First-principles data

At the r²SCAN+D3(BJ)-ATM level, orthorhombic HfTa2W3 (Cmmm) shows a ΔE_f of 0.04 eV per atom.
According to r2SCAN, cubic Ag2InLu (Fm-3m) has a ΔE_f of -0.35 eV per atom.
According to PBEsol, cubic Ni3Sb (Pm-3m) has a ΔE_f of -0.17 eV per atom. Experimentally, Ni3Sb (δ, Pmmn) has a formation enthalpy of -75.3 kJ/mol.
According to WC, orthorhombic Cd3STe4Zn2 (Imm2) (remark: doubtful: it includes the strain energy of another functional's geometry) has a ΔE_f of -0.40 eV per atom.
At the r2SCAN level, trigonal BC2Zr6 (P-31m) shows a ΔE_f of -0.61 eV per atom.
At the BEEF-vdW level, Sr3Ca3Ag4Zn2 (C2/m) (remark: doubtful: it includes the strain energy of another functional's geometry) shows a ΔE_f of -0.27 eV per atom.
At the PBEsol level, trigonal RbS2Y (P-3m1) shows a ΔE_f of -1.88 eV per atom.
According to optB86b-vdW, Ba2CuO2F (R-3m) has a ΔE_f of -2.56 eV per atom.
At the r2SCAN level, monoclinic CsI4K2Tl (P2/m) shows a ΔE_f of -1.59 eV per atom.
At the PBEsol level, tetragonal BaCl4I4Sr3 (I4mm) shows a ΔE_f of -2.20 eV per atom.
At the PET-OMAD-S (machine-learned potential) level, trigonal InN3Sc2 (P-3m1) shows a ΔE_f of -1.32 eV per atom.
At the PBEsol level, orthorhombic Hf2Ni2Sn (Cmmm) shows a ΔE_f of -0.57 eV per atom.
At the r2SCAN level, orthorhombic Hf2N3Ta (Immm) shows a ΔE_f of -1.59 eV per atom.
At the LDA level, rhombohedral AuIn2Ni (R3m) (remark: doubtful: it includes the strain energy of another functional's geometry) shows a ΔE_f of 0.10 eV per atom.
According to r²SCAN+D4, defect stannite Ga2Se4Zn (I-42m) has a ΔE_f of -0.76 eV per atom.
At the WC level, YMgLaAg (F-43m) (remark: doubtful: it includes the strain energy of another functional's geometry) shows a ΔE_f of -0.12 eV per atom.
According to PET-MAD-S 1.6 (machine-learned potential), tetragonal AuMg3Zn2 (P4/mmm) has a ΔE_f of -0.27 eV per atom.
At the r2SCAN level, triclinic MgSSc2SeTe2 (P1) shows a ΔE_f of -1.40 eV per atom.
At the r2SCAN level, cubic Cu8OSe3 (F-43m) shows a ΔE_f of 0.02 eV per atom.
At the LDA level, tetragonal Ag2BeSe4Si (I-4) shows a ΔE_f of -0.37 eV per atom.
According to r2SCAN, tetragonal S2SeSn3 (P4/mmm) has a ΔE_f of -0.40 eV per atom.
According to HSE06, tetragonal Ir4Mg3Ta (P4/mmm) (remark: doubtful: it includes the strain energy of another functional's geometry) has a ΔE_f of -0.70 eV per atom.
At the PBEsol level, monoclinic Al5CuPt2 (Pm) shows a ΔE_f of -0.52 eV per atom.
At the rMS-RPBEl level, orthorhombic AuTa (Pmmn) shows a ΔE_f of -0.16 eV per atom.
According to PBEsol, tetragonal Cd2P4SiSn (I-42m) has a ΔE_f of -0.11 eV per atom.
According to LAK, orthorhombic MgS2SeSn2 (Immm) has a ΔE_f of -0.68 eV per atom.
According to rVV10, tetragonal Hf2PSiTe2 (P-4m2) has a ΔE_f of -0.70 eV per atom.
According to MACE-MPA-0 (machine-learned potential), Sc2Pd4ZnGa (P4/mmm) has a ΔE_f of -0.82 eV per atom.
According to HSE06, BeZn4Se2Te3 (Cm) has a ΔE_f of -0.68 eV per atom.
At the optB86b-vdW level, NbTe2 (P63/mmc) (remark: doubtful: it includes the strain energy of another functional's geometry) shows a ΔE_f of -0.44 eV per atom.
According to r²SCAN+rVV10+SOC, hexagonal AlCuHf (P-6m2) has a ΔE_f of -0.38 eV per atom.
At the r²SCAN+D3(BJ) level, triclinic Ge3In2O12Rb2Si (P1) (remark: doubtful: it includes the strain energy of another functional's geometry) shows a ΔE_f of -2.09 eV per atom.